Calculated properties

(001) K2Ti2O5 surface (C2/m); DFT (r2SCAN); surface energy per unit area: 0.4 J/m2
Nb5N6 (P63/mcm), (20-23) surface; DFT (r2SCAN); surface energy per unit area: 2.2 J/m2
(100) HgGa2O4 surface (Fd-3m); DFT (r2SCAN) (remark: may be polar); surface energy per unit area: 1.2 J/m2
(11-20) ZnInSbSe surface (R3m); r2SCAN+rVV10; surface energy per unit area: 0.3 J/m2
(111) quaternary Heusler MnCoNiSn surface (F-43m); DFT (r2SCAN); surface energy per unit area: 1.9 J/m2
(100) Cu2VO5 surface (Pnnm); DFT (r2SCAN); surface energy per unit area: 0.5 J/m2
(1-31) Hf7ZrO16 surface (P-1); DFT (r2SCAN); surface energy per unit area: 1.4 J/m2
(100) Hg2CdTeS2 surface (Cmc21); r2SCAN+rVV10; surface energy per unit area: 0.3 J/m2
Cd4OS3 (Pmn21), (120) surface; r2SCAN+rVV10; surface energy per unit area: 0.6 J/m2
Ta2AuAl3 (P63/mmc), (10-11) surface; DFT (r2SCAN); surface energy per unit area: 2.1 J/m2
(017) Ba2CdTe3 surface (Pnma); DFT (r2SCAN); surface energy per unit area: 0.4 J/m2
(11-1) C2Te2F6 surface (P21/c); r2SCAN+D4; surface energy per unit area: 0.1 J/m2